Simulation summary

Calculations on a ferroelectric Pca2_1 Hf0.5Zr0.5O2(111) film sandwiched between Ru(0001) electrodes under short-circuit conditions (6 cation planes thick, ordered alloy, hcp Ru strained to fit the film, abrupt single-domain model, polarization counted from cubic fluorite, with Pt in place of the metal of the electrode's first plane at its top interface, polarized away from the top interface, planes counted from the interface that the polarization points away from) with r2SCAN+rVV10 (remark: not checked against measurements) yield a plane-resolved DOS at E = EF in cation plane no. 1 of 0.028 per eV per cation, a plane-resolved DOS at E = EF in cation plane no. 2 of 0.0016 per eV per cation, a plane-resolved DOS at E = EF in cation plane no. 3 of 0.00011 per eV per cation, a plane-resolved DOS at E = EF in cation plane no. 4 of 0.00036 per eV per cation, a plane-resolved DOS at E = EF in cation plane no. 5 of 0.0063 per eV per cation and a plane-resolved DOS at E = EF in cation plane no. 6 of 0.14 per eV per cation.

With r2SCAN+rVV10, we obtain for a hexagonal wurtzite Al0.67Sc0.33N(0001) slab between the Ti-terminated (111) surfaces of two TiN electrodes shorted together (8 cation planes thick, ordered alloy with zigzag chains of the rarer cation, rock-salt TiN strained to fit the film, abrupt single-domain model, with W in place of the metal of the electrode's first plane at its top interface, polarized away from the top interface, planes counted from the interface that the polarization points away from) (remark: not checked against measurements; the electrode is strained by up to 5.6%; an electrode reconstructed) a plane-resolved DOS at E = EF in cation plane no. 1 of 0.043 per eV per cation, a plane-resolved DOS at E = EF in cation plane no. 2 of 0.0054 per eV per cation, a plane-resolved DOS at E = EF in cation plane no. 3 of 0.00059 per eV per cation, a plane-resolved DOS at E = EF in cation plane no. 4 of 9.5e-05 per eV per cation, a plane-resolved DOS at E = EF in cation plane no. 5 of 0.00026 per eV per cation and a plane-resolved DOS at E = EF in cation plane no. 6 of 0.0011 per eV per cation.

Calculations on a shorted capacitor of wurtzite Al0.67Sc0.33N (0001) between Ir-ended IrAl(001) electrodes (8 cation planes thick, ordered alloy with zigzag chains of the rarer cation, CsCl-type IrAl strained to fit the film, abrupt single-domain model, polarized from bottom to top, with one N moved from the film's outermost layer into the electrode at the bottom interface, one per 83 Å², neutral cell, planes counted from the interface that the polarization points away from) with r2SCAN+rVV10 (remark: not checked against measurements; the electrode is strained by up to 5.7%) yield a plane-resolved DOS at E = EF in cation plane no. 1 of 0.020 per eV per cation, a plane-resolved DOS at E = EF in cation plane no. 2 of 0.0019 per eV per cation, a plane-resolved DOS at E = EF in cation plane no. 3 of 0.00024 per eV per cation, a plane-resolved DOS at E = EF in cation plane no. 4 of 8.9e-05 per eV per cation, a plane-resolved DOS at E = EF in cation plane no. 5 of 0.00040 per eV per cation and a plane-resolved DOS at E = EF in cation plane no. 6 of 0.0018 per eV per cation.

With r2SCAN+rVV10, we obtain for a tetragonal PbTiO3(001) thin film (space group P4mm) with copper (001) top and bottom electrodes shorted together (16 cation planes thick, ending in TiO2 below and PbO above, fcc Cu strained to fit the film, abrupt single-domain model, polarized toward the top interface, reached by spontaneous reversal from the opposite polarity, planes counted from the interface that the polarization points away from) (remark: not checked against measurements; the electrode is strained by up to 8.7%) a plane-resolved DOS at E = EF in cation plane no. 1 of 0.042 per eV per cation, a plane-resolved DOS at E = EF in cation plane no. 2 of 0.0028 per eV per cation, a plane-resolved DOS at E = EF in cation plane no. 3 of 0.0022 per eV per cation, a plane-resolved DOS at E = EF in cation plane no. 4 of 7.9e-05 per eV per cation, a plane-resolved DOS at E = EF in cation plane no. 5 of 0.00011 per eV per cation and a plane-resolved DOS at E = EF in cation plane no. 6 of 2.8e-06 per eV per cation.

With r2SCAN+rVV10, we obtain for a shorted MIM capacitor with a wurtzite Al0.67Sc0.33N(0001) dielectric and Mo(110) electrodes (8 cation planes thick, ordered alloy with zigzag chains of the rarer cation, bcc Mo strained to fit the film, abrupt single-domain model, polarized from bottom to top, with one N vacancy in the layer of cation plane 4 from the bottom, one per 83 Å², neutral cell, planes counted from the interface that the polarization points away from) (remark: not checked against measurements) a plane-resolved DOS at E = EF in cation plane no. 1 of 0.047 per eV per cation, a plane-resolved DOS at E = EF in cation plane no. 2 of 0.0068 per eV per cation, a plane-resolved DOS at E = EF in cation plane no. 3 of 0.0013 per eV per cation, a plane-resolved DOS at E = EF in cation plane no. 4 of 0.00026 per eV per cation, a plane-resolved DOS at E = EF in cation plane no. 5 of 0.00031 per eV per cation and a plane-resolved DOS at E = EF in cation plane no. 6 of 0.0014 per eV per cation.

With r2SCAN+rVV10, we obtain for a wurtzite Al0.86Sc0.14N(0001) capacitor with shorted MoSi2(110) electrodes (8 cation planes thick, ordered alloy with zigzag chains of the rarer cation, tetragonal MoSi2 strained to fit the film, abrupt single-domain model, planes counted from the interface that the polarization points away from) (remark: not checked against measurements; the electrode is strained by up to 7.5%; an electrode reconstructed) a plane-resolved DOS at E = EF in cation plane no. 1 of 0.013 per eV per cation, a plane-resolved DOS at E = EF in cation plane no. 2 of 0.0013 per eV per cation, a plane-resolved DOS at E = EF in cation plane no. 3 of 0.00013 per eV per cation, a plane-resolved DOS at E = EF in cation plane no. 4 of 3.6e-05 per eV per cation, a plane-resolved DOS at E = EF in cation plane no. 5 of 0.00017 per eV per cation and a plane-resolved DOS at E = EF in cation plane no. 6 of 0.00077 per eV per cation.

With r2SCAN+rVV10, we obtain for a tetragonal PbZr0.5Ti0.5O3(001) thin film (space group P4mm) with gold (001) top and bottom electrodes shorted together (17 cation planes thick, ending in (Zr,Ti)O2, ordered alloy, fcc Au strained to fit the film, abrupt single-domain model, planes counted from the interface that the polarization points away from) (remark: not checked against measurements) a plane-resolved DOS at E = EF in cation plane no. 1 of 0.012 per eV per cation, a plane-resolved DOS at E = EF in cation plane no. 2 of 0.0060 per eV per cation, a plane-resolved DOS at E = EF in cation plane no. 3 of 0.00099 per eV per cation, a plane-resolved DOS at E = EF in cation plane no. 4 of 0.00010 per eV per cation, a plane-resolved DOS at E = EF in cation plane no. 5 of 2.3e-05 per eV per cation and a plane-resolved DOS at E = EF in cation plane no. 6 of 2.1e-06 per eV per cation.